Within r²SCAN on r²SCAN+rVV10 geometries, an F atom (in C5HF6O2; bonded to C, and to Hf of the surface) of reacted hexafluoroacetylacetone (enol) (split into C5HF6O2 (on Hf) and H (on O)) on fluorinated monoclinic HfO2(001), with 7.6 bridging F per nm² (coverage 0.95 per nm²) (remark: one of several forms of this termination; the surface is metastable, as it has a lower form; other products may be lower) is found to have a Q_Bader of F (ground state) of -0.67 e, a Bader charge on F in the core-hole state, including the charge of the hole of 0.04 e and a core-hole-induced increase in the adsorbate's Bader electron count (overestimates CT) of 0.09.